DFT results

| Crystal | Symmetry | System | Method | Remark | Result |
|---|---|---|---|---|---|
| GeO2 on Ge(001) | - | Ge atom (bonded to 1 O at 1.78 Å and 3 Ge at 2.47 to 2.54 Å; 1.5 Å from the defect's centre; 1.2 Å into the Ge from the interface) at an O vacancy (charge 0; 0.1 Å into the amorphous GeO2 from the interface) in a stack | HSE06 ΔSCF | atoms' shifts narrowly missed their lab check; one small model of the interface | Ge 2p core-level shift relative to the mean binding energy inside defect-free Ge 0.64 eV |
| alpha-germanium | - | Ga-vacancy complex (V(Ge)–Ga(Ge)), at the measured lattice, charge -1, atom: Ge with 3 Ge at 2.51 Å, 2.0 Å from the defect | HSE06 ΔSCF on r2SCAN geometries | such values missed their lab check; the ground state's spin is unsure; one k-point can split like atoms by about 0.3 eV | Ge 2p binding energy shift with respect to the pristine bulk -0.92 eV |
| HfO2 film on the Ge(001) substrate | - | Ge atom (bonded to 3 Ge at 2.51 to 2.61 Å; 0.0 Å from the defect's centre; 0.2 Å into the Ge from the interface) at a Ge dangling bond (backed by three Ge) (charge -1; 0.2 Å into the Ge from the interface) in a stack | r2SCAN ΔSCF on HSE06 geometries | atoms' shifts narrowly missed their lab check; one small model of the interface | Ge 2p core-level shift relative to the mean binding energy inside defect-free Ge -0.91 eV |
| pseudomorphic Si0.5Ge0.5 on Si(001) | - | Ge atom (bonded to 2 Si at 2.41 to 2.53 Å and 1 Ge at 2.45 Å; 2.1 Å from the defect's centre; 6.3 Å into the Si0.5Ge0.5 from the interface) at a Ge vacancy (charge 0; 7.8 Å into the Si0.5Ge0.5 from the interface) in a stack | PBEsol ΔSCF on HSE06 geometries | atoms' shifts narrowly missed their lab check; one small model of the interface | Ge 2p binding energy shift with respect to the same atom without the defect -0.25 eV; initial-state contribution to the Ge 2p core-level shift relative to the same atom without the defect 0.03 eV; ΔE_B^final(Ge 2p), screening term only, vs. the same atom without the defect -0.28 eV |
| α-alumina | R-3c | La substitutional on Al paired with a Ge substitutional on Al (La(Al)–Ge(Al)), charge +1, atom: Ge with 6 O at 1.88 to 1.93 Å, part of the defect | HSE06 ΔSCF on r2SCAN geometries | such values missed their lab check | Ge 2p core-level binding energy shift relative to substitutional Ge on the Al site in charge state +1 -0.30 eV |
| cubic yttrium oxide | - | vacancy on the O sublattice paired with a Ge substitutional on Y (V(O)–Ge(Y)), charge -3, on the Y site with 6 O at 2.25 to 2.33 Å, atom: Ge with 1 O at 1.94 Å and 2 Y at 2.81 to 2.88 Å, part of the defect | PBEsol ΔSCF on r2SCAN geometries | such values missed their lab check | Ge 2p core-level binding energy shift relative to substitutional Ge on the Y site in charge state +1 -4.42 eV |
| epi-Si0.75Ge0.25 on (001) Si with no strain relaxation | - | Ge atom (bonded to 4 Si at 2.39 to 2.42 Å; 3.8 Å from the defect's centre; 6.2 Å into the Si0.75Ge0.25 from the other interface) at a Ge vacancy (charge -1; spin moment 1 μB; 7.6 Å into the Si0.75Ge0.25 from the interface) in a stack | PBEsol ΔSCF on HSE06 geometries | atoms' shifts narrowly missed their lab check; one small model of the interface; the mean of any spin-split line | Ge 2p XPS peak shift towards higher binding energy from the mean peak position inside defect-free Si0.75Ge0.25 -0.29 eV |
| diamond (carbon) | - | Ge substitutional paired with a Be substitutional (Ge(C)–Be(C)), charge 0, atom: Ge with 6 C at 1.83 to 2.33 Å and 1 Be at 1.98 Å, part of the defect | HSE06 ΔSCF on r2SCAN geometries | such values missed their lab check; one k-point can split like atoms by about 0.3 eV | Ge 2p core-level binding energy shift relative to substitutional Ge on the C site in charge state 0 0.54 eV |